Sc5Cu4Al (space group P4/mmm) by DFT (PBEsol) → formation energy -0.3 eV/atom
LaFAt2 (space group R3m) by rev-vdW-DF2 → formation energy -2.5 eV/atom
Sn₂MgSe₃ (space group Immm) by DFT (PBEsol) → formation energy -0.7 eV/atom
NiCu2Al3 (space group P4/mmm) by RPA@r2SCAN → formation energy -0.3 eV/atom
MoNbSi₂C₄ (space group P3m1), P3m1 ordering, 30% unlike pairs by DFT (r2SCAN) → formation energy 0.1 eV/atom
PtSn₃S₆Se₂ (space group P3m1) by vdW-DF-C09 (remark: doubtful: it includes the strain energy of another functional's geometry) → formation energy -0.5 eV/atom
LaInGe₂O₇ (space group C2/m) by DFT (r2SCAN) (remark: doubtful: it includes the strain energy of another functional's geometry) → formation energy -2.4 eV/atom
PdPtRhCr (space group P4mm) by MACE-MPA-0 (machine-learned potential) → formation energy -0.1 eV/atom
C₉H₆FNO₃S (space group P1̄) by rVV10 → formation energy -0.3 eV/atom
In₂BiLaO₆ (space group Pmn2₁) by DFT (r2SCAN) → formation energy -2.2 eV/atom
MoV₂O₈ (space group Cmm2) by DFT (r2SCAN) → formation energy -2.3 eV/atom
A15 SnMo₃ by DFT (r2SCAN) → formation energy 0.1 eV/atom
TaO (space group I4̄m2) by BEEF-vdW → formation energy -1.3 eV/atom
NbHfPb₂O₆ (space group I4mm) by hybrid DFT (HSE06) (remark: doubtful: it includes the strain energy of another functional's geometry) → formation energy -2.2 eV/atom
YIrIn (space group C2/m) by r2SCAN+rVV10 (remark: doubtful: it includes the strain energy of another functional's geometry) → formation energy -0.7 eV/atom
WN₂ (space group R3̄m) by RPA@r2SCAN → formation energy 0.4 eV/atom